Computed values

the aqueous cleavage of the Ge-N bond of GeF3-NHGe(OH)3 (a cluster model of the oxidised surface of a nitride of Ge) by HF with H3O⁺, 3 further explicit waters, etchant at 1 mol/L, its parts already together, associative path by LC-ωPBE-D3(BJ)/SMD//B3LYP-D4 (remark: this method missed its lab check; rough, as its top isn't a saddle) => ΔG‡ at 25 °C (maximum rise in G from the reactants or any prior minimum) 48.1 kJ/mol, log10(k_Eyring/s⁻¹) per bond at 25 °C with 1 mol/L pre-associated etchant 4.4
the aqueous oxidation of the Si-C bond of Si(OSiH3)2(OH)-CH3 (a cluster model of a low-k organosilicate) by H2O2 with F⁻, 3 further explicit waters, etchant at 1 mol/L, its parts already together, multistep oxidation by LC-ωPBE-D3(BJ)/SMD//B3LYP-D4 (remark: this method missed its lab check) => ΔG‡ at 25 °C (maximum rise in G from the reactants or any prior minimum) 188.2 kJ/mol, log10(k_Eyring/s⁻¹) per bond at 25 °C with 1 mol/L pre-associated etchant -20.2
wet-etch step in which H3PO4 in water breaks the Y-O bond of the Y2O3 cluster model Y(OH)2(H2O)-OY(OH)2(H2O), alternative path (not the lowest found) with the incoming ligand adding to the metal first, 3 extra explicit waters, 1 M etchant by ωB97M-V/C-PCM//B3LYP-D4 (remark: this method missed its lab check; the metal has fewer neighbors than in many solids, so may react far more easily than its film; the metal may hold too few waters; ωB97M-V's barriers on metals are below measured ones; forms with a further bridge, which can be much lower, were left out) => ΔG‡ at 25 °C (maximum rise in G from the reactants or any prior minimum) 59.9 kJ/mol
the aqueous cleavage of the Ge-O bond of Ge(OH)3-OSiH3 (a cluster model of SiGe's oxide) by HF, 4 further explicit waters, etchant at 1 mol/L, an alternative to the lowest path found, associative path by LC-ωPBE-D3(BJ)/SMD//B3LYP-D4 (remark: this method missed its lab check) => ΔG‡ at 25 °C (maximum rise in G from the reactants or any prior minimum) 44.4 kJ/mol